* TbPO4 (I41/amd), 300 K: r²SCAN 50% quantile of the κ_L-weighted phonon frequency distribution 72 1/cm, 90% quantile of the κ_L-weighted phonon frequency distribution 159 1/cm
* Co2(TeO3)F2 (Pnma), 600 K: r2SCAN+U 50% quantile of the κ_L-weighted phonon frequency distribution 54 1/cm, 90% quantile of the κ_L-weighted phonon frequency distribution 200 1/cm
* RbNbOBr4 (C2), 300 K: r2SCAN+rVV10 50% quantile of the κ_L-weighted phonon frequency distribution 53 1/cm, 90% quantile of the κ_L-weighted phonon frequency distribution 799 1/cm
* Ba4Fe2S4I5 (I4/m), 300 K: r2SCAN+rVV10 50% quantile of the κ_L-weighted phonon frequency distribution 39 1/cm, 90% quantile of the κ_L-weighted phonon frequency distribution 156 1/cm
* Hf2Pd2GaSb (I-42d), 600 K: r²SCAN 50% quantile of the κ_L-weighted phonon frequency distribution 46 1/cm, 90% quantile of the κ_L-weighted phonon frequency distribution 111 1/cm
* Mg6Sn2Ge (Immm), 300 K: r²SCAN 50% quantile of the κ_L-weighted phonon frequency distribution 56 1/cm, 90% quantile of the κ_L-weighted phonon frequency distribution 186 1/cm
* laihunite (Fe3Si2O8), 300 K: r2SCAN+U 50% quantile of the κ_L-weighted phonon frequency distribution 76 1/cm, 90% quantile of the κ_L-weighted phonon frequency distribution 180 1/cm
* MgZn2Te3 (Cc), at 300 K: r2SCAN+rVV10 50% quantile of the κ_L-weighted phonon frequency distribution 28 1/cm, 90% quantile of the κ_L-weighted phonon frequency distribution 65 1/cm
* MgCrSe2 (P4/mmm), 600 K: r²SCAN 50% quantile of the κ_L-weighted phonon frequency distribution 64 1/cm, 90% quantile of the κ_L-weighted phonon frequency distribution 127 1/cm
* BiSnSbO6 (P-31c), 300 K: r²SCAN 50% quantile of the κ_L-weighted phonon frequency distribution 61 1/cm, 90% quantile of the κ_L-weighted phonon frequency distribution 286 1/cm
* YAgTe2 (P-421m), 300 K: r2SCAN+rVV10 50% quantile of the κ_L-weighted phonon frequency distribution 25 1/cm, 90% quantile of the κ_L-weighted phonon frequency distribution 126 1/cm
* Sc2TiO5 (Cmcm), at 600 K: r²SCAN 50% quantile of the κ_L-weighted phonon frequency distribution 87 1/cm, 90% quantile of the κ_L-weighted phonon frequency distribution 319 1/cm
* SrAsO3 (P1), at 300 K: r²SCAN 50% quantile of the κ_L-weighted phonon frequency distribution 38 1/cm, 90% quantile of the κ_L-weighted phonon frequency distribution 160 1/cm
* LaEuI4 (C2/c), 300 K: r2SCAN+rVV10 50% quantile of the κ_L-weighted phonon frequency distribution 27 1/cm, 90% quantile of the κ_L-weighted phonon frequency distribution 81 1/cm
* CoSnS (P21/c), 300 K: r²SCAN 50% quantile of the κ_L-weighted phonon frequency distribution 52 1/cm, 90% quantile of the κ_L-weighted phonon frequency distribution 107 1/cm
* Rb3Ru2Cl9 (P63/mmc), 300 K: r2SCAN+rVV10 50% quantile of the κ_L-weighted phonon frequency distribution 28 1/cm, 90% quantile of the κ_L-weighted phonon frequency distribution 65 1/cm
* Ca8N4S (F-43m), 600 K: r²SCAN 50% quantile of the κ_L-weighted phonon frequency distribution 54 1/cm, 90% quantile of the κ_L-weighted phonon frequency distribution 143 1/cm
* CaAu2(SO4)4 (C2/m), 300 K: r²SCAN 50% quantile of the κ_L-weighted phonon frequency distribution 50 1/cm, 90% quantile of the κ_L-weighted phonon frequency distribution 335 1/cm
* Na2AlSi3O8(OH) (P-1), 300 K: r²SCAN 50% quantile of the κ_L-weighted phonon frequency distribution 63 1/cm, 90% quantile of the κ_L-weighted phonon frequency distribution 389 1/cm
* NiPS3 (C2/m), 600 K: r2SCAN+rVV10 50% quantile of the κ_L-weighted phonon frequency distribution 58 1/cm, 90% quantile of the κ_L-weighted phonon frequency distribution 122 1/cm
* LaGaOS2 (Pca21), 600 K: r²SCAN 50% quantile of the κ_L-weighted phonon frequency distribution 50 1/cm, 90% quantile of the κ_L-weighted phonon frequency distribution 166 1/cm
* Cu2GaAlS4 (I-4), 300 K: r²SCAN 50% quantile of the κ_L-weighted phonon frequency distribution 35 1/cm, 90% quantile of the κ_L-weighted phonon frequency distribution 63 1/cm
* BiInTe2 (R3m), at 300 K: r2SCAN+rVV10 50% quantile of the κ_L-weighted phonon frequency distribution 29 1/cm, 90% quantile of the κ_L-weighted phonon frequency distribution 87 1/cm
* SrMoO4 (P21/c), 300 K: r²SCAN 50% quantile of the κ_L-weighted phonon frequency distribution 58 1/cm, 90% quantile of the κ_L-weighted phonon frequency distribution 324 1/cm